DFT results

compound	space group	case	theory	remark	average outward relaxation of the first-neighbor shell around the defect [Å]	largest host-atom relaxation distance [Å]
triclinic H4MnPO5F	#2	neutral hydrogen vacancy (site 4 of 4), 24-atom cell	r2SCAN+rVV10	-	0.207	0.602
monoclinic Hf4Zr3N8	#12	neutral zirconium vacancy (site 1 of 2), 30-atom cell	r2SCAN meta-GGA	-	0.093	0.128
tetragonal FePt9Ga2	#123	neutral platinum vacancy (site 3 of 4), 48-atom cell	r2SCAN meta-GGA	not the ground state	-0.071	0.100
trigonal Sr6RhPt	#163	neutral rhodium vacancy, 32-atom cell	r2SCAN meta-GGA	-	0.131	0.132
orthorhombic MgZn3Si2O8	#44	neutral oxygen vacancy (next to 1 Mg, 2 Si and 1 Zn), 28-atom cell	HSE06 hybrid DFT	-	-0.106	0.686
orthorhombic OsGa2	#70	neutral gallium vacancy, 36-atom cell	r2SCAN meta-GGA	-	-0.084	0.287
SrScCuSeTe2	Cmcm	neutral Cu-on-Se antisite, 36-atom cell	DFT (PBEsol)	-	0.079	0.105
tetragonal CaRuPtSi2	#119	neutral antisite ruthenium on the platinum sublattice, 25-atom cell	r2SCAN meta-GGA	-	-0.074	0.076
tetragonal Ca2RhNi3Sb4	#115	neutral antisite antimony on the calcium sublattice, 30-atom cell	r2SCAN meta-GGA	-	-0.015	0.181
Sr2AuCu3Sn4	P-4m2	neutral Sn vacancy (site 1 of 3), 30-atom cell	r2SCAN meta-GGA	-	0.053	0.116
Ge11Si	P-4m2	neutral Si vacancy, 48-atom cell	r2SCAN meta-GGA	-	-0.171	0.197
NiAl2O4	Imma	neutral Al vacancy (4-fold site), 28-atom cell	r2SCAN meta-GGA	-	0.195	0.224
Ti2PtNiCu2Al2	P-4m2	neutral Al-on-Ni antisite, 32-atom cell	r2SCAN meta-GGA	-	0.109	0.127
tetragonal Co3Pt2Ni3	#115	neutral antisite platinum on the nickel sublattice (next to 4 Co, 4 Ni and 4 Pt), 32-atom cell	r2SCAN meta-GGA	-	0.044	0.059
Pt4SSe6Te	Cm	neutral Pt vacancy (site 3 of 4), 24-atom cell	r2SCAN+rVV10	-	0.072	0.262
monoclinic Ga5Al3As7Sb	#6	neutral arsenic vacancy (site 4 of 7), 32-atom cell	r2SCAN meta-GGA	-	-0.113	0.580
monoclinic Hf5ZrN5	#12	neutral nitrogen vacancy (site 1 of 3), 33-atom cell	r2SCAN meta-GGA	-	0.029	0.053
trigonal Hf2Sn2S3Se5	#156	neutral antisite tin on the hafnium sublattice (site 1 of 2), 36-atom cell	r2SCAN+D3(BJ)	-	0.037	0.089
hexagonal BaPtZn	#194	neutral antisite zinc on the platinum sublattice, 36-atom cell	r2SCAN meta-GGA	-	0.030	0.071
triclinic In6GaP4As3	#1	neutral antisite indium on the phosphorus sublattice (site 3 of 4), 28-atom cell	r2SCAN meta-GGA	-	0.193	0.321
tetragonal Cs2Ca2PAs	#99	neutral cesium vacancy (next to 2 As, 4 Ca, 4 Cs and 4 P), 48-atom cell	r2SCAN meta-GGA	-	-0.084	0.303
trigonal Y3NiIn3Si2	#157	neutral antisite nickel on the indium sublattice, 27-atom cell	r2SCAN meta-GGA	-	-0.074	0.226
orthorhombic Hf4PdCu	#65	neutral copper vacancy, 36-atom cell	r2SCAN meta-GGA	-	-0.004	0.047
AlB4N4As	I-4m2	neutral Al-on-As antisite, 50-atom cell	r2SCAN meta-GGA	-	0.057	0.161
hexagonal cadmium monoxide	#186	neutral cadmium vacancy (site 1 of 2), 32-atom cell	r2SCAN meta-GGA	-	0.312	0.780
tetragonal BaAu2Ga2	#139	neutral antisite gallium on the gold sublattice, 25-atom cell	r2SCAN meta-GGA	-	-0.138	0.161
monoclinic Sc6SiAs2Se3	#12	neutral arsenic vacancy, 36-atom cell	r2SCAN meta-GGA	-	0.072	0.086
tetragonal Cs2Lu2Bi2S	#139	neutral sulfur vacancy, 35-atom cell	r2SCAN meta-GGA	-	-0.073	0.073
cubic Ta3Mn	#223	neutral manganese vacancy, 32-atom cell	r2SCAN meta-GGA	-	0.060	0.068
triclinic Fe4PdNi7	#2	neutral iron vacancy (next to 3 Fe and 9 Ni), 24-atom cell	r2SCAN meta-GGA	-	-0.034	0.200
tetragonal Si5C	#115	neutral silicon vacancy (site 2 of 6), 48-atom cell	r2SCAN meta-GGA	-	-0.331	0.371
rhombohedral Mg2ScTi3S8	#166	neutral titanium vacancy, 28-atom cell	r2SCAN meta-GGA	-	0.034	0.146